First-principles data

We ran HSE06 hybrid DFT on ordered Sn0.125Ge0.125Si0.75 (I-4, #82) (+2.4% biaxial strain in the (100) plane, other dimensions held) and found that its me* is 0.26 m0.
We ran GGA-PBEsol on CuBSSe (Cc, #9) (+1.6% biaxial strain in the (100) plane, other dimensions held) and found that its me* is 0.43 m0.
We ran GAM on NaTlAu2I4 (I222) (remark: doubtful) and found that its me* is 0.89 m0.
When BaSr2Bi2O6 (I4/mmm, #139) is calculated with HSE06 hybrid DFT, the me* is 0.56 m0.
When MgB2GeO6 (R-3, #148) (+1.5% shear strain between [1-100] and [0001]) is calculated with r2SCAN meta-GGA, the me* is 1.05 m0.
When Mg2PbCl6 (P-31m, #162) (+3% biaxial strain in the (0001) plane) is calculated with HSE06 hybrid DFT, the me* is 0.78 m0.
We ran r2SCAN meta-GGA on Ge3Si (C2/m) (+1% uniaxial strain along [100]) (remark: doubtful) and found that its me* is 0.15 m0.
When MoF6 (Im-3m, #229) (at 6 GPa) is calculated with HSE06+D3 (remark: doubtful), the me* is 4.46 m0.
We ran r2SCAN meta-GGA on Cd3SSe2 (P3m1, #156) and found that its me* is 0.11 m0.
When K2TlBr3 (Immm, #71) is calculated with mBEEF, the me* is 0.57 m0.
When Fe2BiNbO6 (R3, #146) is calculated with PBEsol+U+SOC, the me* is 1.45 m0.
When Sn2BiNbO6 (R3, #146) is calculated with HSE06 hybrid DFT, the me* is 1.05 m0.
When C16H22Br6F2Sb2Sn (P-1, #2) is calculated with HSE06+D3(BJ), the me* is 1.94 m0.
We ran r2SCAN+rVV10 on B2S2O9 (C2) (+0.5% biaxial strain in the (001) plane) and found that its me* is 0.61 m0.
When MgMnO2 (P21/m, #11) (+2.25% shear strain between [100] and [010]) is calculated with r2SCAN meta-GGA, the me* is 0.36 m0.
We ran r2SCAN+D4 on CH7N7O4 (Pc, #7) (-3% biaxial strain in the (001) plane, other dimensions held) and found that its me* is 5.20 m0.